Within hybrid DFT (HSE06), the (10-1) surface of Ca3WO6 (P21/c) (ending in O over O, O and Ca, from the bulk band edges) is found to have an electron affinity of 2.6 eV.

Within hybrid DFT (HSE06), the (101) surface of Sr4Bi2O (I4/mmm) (ending in SrO over Sr, from the bulk band edges) is found to have an electron affinity of 0.9 eV.

Within r²SCAN+U, the (105) surface of Ba3Mo2O7 (I4/mmm) (ending in O over half a plane of O, O and Ba, from the bulk band edges) is found to have an electron affinity of 3.2 eV.

A (10-11)-oriented surface of RbS$_{2}$Y (#166) (terminated by half a layer of Rb over S, from the bulk band edges) was studied in hybrid DFT (HSE06), where its electron affinity equals 1.6 eV.

A (100)-oriented surface of Cu$_{7}$LaO$_{12}$ (#204) (terminated by 2 O over 2 O and 4 Cu, from the bulk band edges) was studied in DFT (r2SCAN), where its electron affinity equals 6.5 eV.

A (001)-oriented surface of vanadium pentafluoride (#62) (terminated by F over F and 2 F, from the bulk band edges) was studied in hybrid DFT (HSE06), where its electron affinity equals 7.0 eV.

Within r²SCAN+rVV10, a (110)-oriented surface of K$_{3}$SbSe$_{3}$ (#198) (terminated by K over Se and 2 Se, from the bulk band edges) is found to have an electron affinity of 0.9 eV.

A (100)-oriented surface of silica (#15) (terminated by SiO over O, from the bulk band edges) was studied in DFT (r2SCAN), where its electron affinity equals 3.6 eV. As measured, SiO2 (phase not stated) has an electron affinity of 0.9 eV.

Within r²SCAN+rVV10, the (010) surface of Cs3Au2Br11 (P21/c) (ending in Br over half a plane of Br, Br, Cs, Br, Br, Au, half a plane of Br and Cs, from the bulk band edges) is found to have an electron affinity of 6.2 eV.

Within DFT (r2SCAN), a (011)-oriented surface of potassium chlorate (#62) (terminated by O over O and Cl, from the bulk band edges) is found to have an electron affinity of 0.8 eV.

A (010)-oriented surface of potassium dodecafluoro-closo-dodecaborate (#15) (terminated by 2 F over half a layer of K and 2 F, from the bulk band edges) was studied in hybrid DFT (HSE06), where its electron affinity equals 2.9 eV.

Within hybrid DFT (HSE06), the (110) surface of AgCd2GaTe4 (I-42m) (ending in AgGaTe2 over Te, from the bulk band edges) is found to have an electron affinity of 4.2 eV.